1. Li<sub>2</sub>Mg<sub>5</sub>In<sub>2</sub>O<sub>9</sub> (Cm): r2SCAN+rVV10 shear modulus 107 GPa, Young's modulus 259 GPa
2. Ba2Ta7O8NS (P4/nmm): r²SCAN shear modulus 97 GPa, Young's modulus 242 GPa
3. Hf3Au2N2 (Pmmn), (001) surface: r²SCAN adsorption energy of whole H2O in r2SCAN -0.37 eV
4. LiMgInTeO<sub>6</sub> (Pna2<sub>1</sub>): r2SCAN+rVV10 shear modulus 47 GPa, Young's modulus 126 GPa
5. ordered BaGe<sub>1.5</sub>Si<sub>0.5</sub> (P-3m1): HSE06 calculated band gap 0.00 eV
6. KNaC2 (Pnma): DD-r2SCANH excess of the least direct gap over the band gap by DD-r2SCANH 0.06 eV
7. GaSn<sub>2</sub>Bi (I-42d): r2SCAN+rVV10 calculated band gap 0.00 eV
8. CrMoO<sub>4</sub> (P-42<sub>1</sub>m): r2SCAN+U largest atomic moment 2.44 μB, magnetisation 0.73 T, lead of parallel spins over the best other order 12 meV per magnetic atom
9. CuInPb2 (Ccce), (010) surface: r²SCAN work function 3.94 eV
10. (1 0 1) Mg<sub>8</sub>TcCd<sub>8</sub>Sn<sub>15</sub>As<sub>32</sub> surface (P-4): r2SCAN+rVV10 surface energy 0.75 J/m2
11. Cs<sub>2</sub>LiPO<sub>4</sub> (F-43m): r²SCAN volume 16.5 Å³/atom
12. Cs4Li3MgSbTe3 (P21/m): HSE06+D3 formation energy -1.12 eV/atom